DFT results

[DFT-LDA] Sc2N [P63mc]: electronic density of states near the Fermi level (within about 0.2 eV) = 0.859 states/eV per atom
[DFT (PBEsol)] W2VTa [P2/m], lattice parameters set to TaNbW2 values: electronic density of states near the Fermi level (within about 0.2 eV) = 0.964 states/eV per atom, mean Fermi speed = 4.230 10⁵ m/s, intraband plasma frequency ωp (isotropic average) = 6.720 eV, bulk resistivity × MFP, directional mean = 6.708 10⁻¹⁶ Ω m²
[PBEsol+SOC] CoFeWSi [F-43m], lattice parameters set to NbFeCoSi values: electronic density of states near the Fermi level (within about 0.2 eV) = 0.951 states/eV per atom, largest atomic spin magnetic moment = 1.292 μB, maximum absolute local orbital moment = 0.066 μB
[HSEsol+SOC] Ta6AgAu3 [Amm2]: electronic density of states near the Fermi level (within about 0.2 eV) = 0.471 states/eV per atom
[WC] TaHfGe [Ima2]: electronic density of states near the Fermi level (within about 0.2 eV) = 0.518 states/eV per atom
[r2SCAN meta-GGA] orthorhombic copper germanium selenide, biaxial ε∥ = -1%, (010) plane: electronic density of states near the Fermi level (within about 0.2 eV) = 0.113 states/eV per atom, E_strained − E_unstrained = 1.699 meV/atom, average of the two in-plane principal stresses (tension taken as positive) = -1.286 GPa
[HSE12s+SOC] SrBaSb [P4/nmm]: electronic density of states near the Fermi level (within about 0.2 eV) = 1.437 states/eV per atom
[DFT (PBEsol)] SnRh2Ba [R-3m], +1.5% uniaxial strain parallel to [0001]: electronic density of states near the Fermi level (within about 0.2 eV) = 0.711 states/eV per atom, mean Fermi speed = 4.303 10⁵ m/s, E_strained − E_unstrained = 1.345 meV/atom, σ (uniaxial, tension positive) = 1.189 GPa
[r2SCAN meta-GGA] Ni2LaZnAs2 [P-3m1]: electronic density of states near the Fermi level (within about 0.2 eV) = 0.607 states/eV per atom, intraband plasma frequency ωp (isotropic average) = 3.338 eV, free-carrier plasma energy in the ab plane = 3.458 eV, c-axis unscreened plasma energy = 3.085 eV, bulk resistivity × MFP, directional mean = 15.97 10⁻¹⁶ Ω m², ρ0λ within the basal plane = 15.58 10⁻¹⁶ Ω m²
[DFT-LDA] PbSnGe4 [Imm2], +2.25% shear deformation between [010] and [100]: electronic density of states near the Fermi level (within about 0.2 eV) = 0.157 states/eV per atom, E_strained − E_unstrained = 0.820 meV/atom, σ_shear = 0.431 GPa
[HSE06 hybrid DFT] BaZnCd [C2/m], on the lattice of BaZnIn: electronic density of states near the Fermi level (within about 0.2 eV) = 0.575 states/eV per atom
[DFT-LDA] Pd5CuTi2 [I4/mmm], biaxial ε∥ = -1.2%, (001) plane: electronic density of states near the Fermi level (within about 0.2 eV) = 1.227 states/eV per atom, spin polarisation of the electronic states near the Fermi level = 32.66 %, largest atomic spin magnetic moment = 0.292 μB